Formula	Space group	Case	Method	Remark	Result
MoSi2-type Ti2Pd	I4/mmm	Pt substituting for Pd, 1 in 9	r²SCAN	-	near-Fermi-level density of states (DOS, window half-width ≈ 0.4 eV) 0.683 states/eV per atom
γ-pentaniobium trisilicide	-	-	SG4	-	near-Fermi-level density of states (DOS, window half-width ≈ 0.4 eV) 0.714 states/eV per atom
tetragonal TiVMo₆	P4/mmm	-	r2SCAN+SOC	-	near-Fermi-level density of states (DOS, window half-width ≈ 0.4 eV) 0.620 states/eV per atom
In2Al2NAs3	Amm2	-	MS1	-	near-Fermi-level density of states (DOS, window half-width ≈ 0.4 eV) 0.168 states/eV per atom
orthorhombic Ni₇AgB₄	Immm	two dopants in close proximity	SCAN+rVV10	-	near-Fermi-level density of states (DOS, window half-width ≈ 0.4 eV) 0.556 states/eV per atom
Ba2SrCa	Cm	Hf substituting for Ca, 1 in 9	HSE06	doubtful: a missing or small moment may come from starting with too little spin, or none	near-Fermi-level density of states (DOS, window half-width ≈ 0.4 eV) 1.245 states/eV per atom
Zr6NO	R-3	neutral N vacancy, 32-atom cell	r²SCAN	-	near-Fermi-level density of states (DOS, window half-width ≈ 0.4 eV) 0.630 states/eV per atom
hexagonal Zr₆MnSnPb	P-6	-	WC	-	near-Fermi-level density of states (DOS, window half-width ≈ 0.4 eV) 1.069 states/eV per atom
tetragonal Hf₂WGa₂	P4/mbm	neutral W-on-Hf antisite (WHf), 30 atoms/cell	r²SCAN	-	near-Fermi-level density of states (DOS, window half-width ≈ 0.4 eV) 0.451 states/eV per atom
monoclinic Co₂NiB	C2	Cu replacing Ni (CuNi), site fraction 1/8	HISS	doubtful: the run may have ended in a false, metastable or unconverged electronic or spin state	near-Fermi-level density of states (DOS, window half-width ≈ 0.4 eV) 0.160 states/eV per atom; electron spin polarization in an energy window around EF 21.25 %; net spin magnetization integrated over the cell 31.68 μB; largest local magnetic moment (spin contribution) 2.209 μB
NiCuZnAl	P4mm	neutral Zn vacancy, 32-atom cell	r²SCAN	-	near-Fermi-level density of states (DOS, window half-width ≈ 0.4 eV) 0.359 states/eV per atom
Au6AgSn5	Pm	-	PBEsol	-	near-Fermi-level density of states (DOS, window half-width ≈ 0.4 eV) 0.373 states/eV per atom
rhombohedral Sc₄Pd₂NiZn	R-3m	-	r2SCAN+rVV10	-	near-Fermi-level density of states (DOS, window half-width ≈ 0.4 eV) 0.659 states/eV per atom
CaYSe2	P4/mmm	S substituting for Se (next to 4 Ca and 2 Y), 25% S	PBEsol	-	near-Fermi-level density of states (DOS, window half-width ≈ 0.4 eV) 0.302 states/eV per atom
Sc5Ga2Si	Fmmm	-	HSE06	-	near-Fermi-level density of states (DOS, window half-width ≈ 0.4 eV) 0.697 states/eV per atom
monoclinic Ta₅NbC₃Se₆	Cm	-	r2SCAN+D3(BJ)	-	near-Fermi-level density of states (DOS, window half-width ≈ 0.4 eV) 0.221 states/eV per atom; enthalpy of mixing ΔH_mix from the R-3m end members Nb₂CSe₂ and Ta₂CSe₂ -2.020 meV atom⁻¹
SrMgCu2Si2	P-3m1	neutral Cu-on-Si antisite, 24-atom cell	r2SCAN+SOC	-	near-Fermi-level density of states (DOS, window half-width ≈ 0.4 eV) 0.383 states/eV per atom
rhombohedral NiTeO₂	R-3m	-	r²SCAN	-	near-Fermi-level density of states (DOS, window half-width ≈ 0.4 eV) 0.276 states/eV per atom; largest local magnetic moment (spin contribution) 1.620 μB
monoclinic Sr₃Zn₈Ga₃	C2/m	neutral vacancy on the Zn sublattice (VZn) (6-fold site), 28 atoms/cell	r²SCAN	-	near-Fermi-level density of states (DOS, window half-width ≈ 0.4 eV) 0.384 states/eV per atom
Au5Ag4In2	Pbam	neutral Au-on-In antisite, 44-atom cell	HSE06	-	near-Fermi-level density of states (DOS, window half-width ≈ 0.4 eV) 0.240 states/eV per atom
monoclinic Fr₂AlSb₂	C2/c	Pb replacing Al (PbAl), site fraction 1/6	PBEsol	doubtful: the average over energy may be far from the value at the Fermi level itself, and can even change the other way	near-Fermi-level density of states (DOS, window half-width ≈ 0.4 eV) 0.735 states/eV per atom
tetragonal V₅RuGa₂	P-4m2	-	r²SCAN	-	near-Fermi-level density of states (DOS, window half-width ≈ 0.4 eV) 0.963 states/eV per atom
LaYPS	R3m	neutral Y vacancy, 52-atom cell	PBEsol	-	near-Fermi-level density of states (DOS, window half-width ≈ 0.4 eV) 0.299 states/eV per atom
tetragonal ZrIn₂Ga	P4/mmm	neutral vacancy on the Ga sublattice (VGa), 32 atoms/cell	PBEsol	-	near-Fermi-level density of states (DOS, window half-width ≈ 0.4 eV) 0.443 states/eV per atom
orthorhombic Ca₂AgGa₆Sn	C222	-	SOGGA11	-	near-Fermi-level density of states (DOS, window half-width ≈ 0.4 eV) 0.232 states/eV per atom
orthorhombic PdNi₂B	Cmcm	-	PBEsol	-	near-Fermi-level density of states (DOS, window half-width ≈ 0.4 eV) 0.732 states/eV per atom
tetragonal Ba₂MgGa₇	P-4m2	-	r2SCAN+D3(BJ)	-	near-Fermi-level density of states (DOS, window half-width ≈ 0.4 eV) 0.270 states/eV per atom
orthorhombic Hf₄AuGeC₂	Amm2	-	r2SCAN+D3(BJ)-ATM	-	near-Fermi-level density of states (DOS, window half-width ≈ 0.4 eV) 0.414 states/eV per atom
cubic Hf₃Zn₃N	Fd-3m	Se replacing N (SeN), site fraction 1/4	r²SCAN	-	near-Fermi-level density of states (DOS, window half-width ≈ 0.4 eV) 0.532 states/eV per atom
monoclinic Pt₅Pd₂Zn	C2/m	neutral vacancy on the Pt sublattice (VPt) (next to 4 Pd, 6 Pt and 2 Zn), 32 atoms/cell	TM	-	near-Fermi-level density of states (DOS, window half-width ≈ 0.4 eV) 1.026 states/eV per atom
tetragonal Ba₂Ga₃Sn₅	P-4m2	-	r²SCAN	-	near-Fermi-level density of states (DOS, window half-width ≈ 0.4 eV) 0.388 states/eV per atom
orthorhombic Pd₃Cu₃Sn₂	Pmmm	-	HISS	-	near-Fermi-level density of states (DOS, window half-width ≈ 0.4 eV) 0.300 states/eV per atom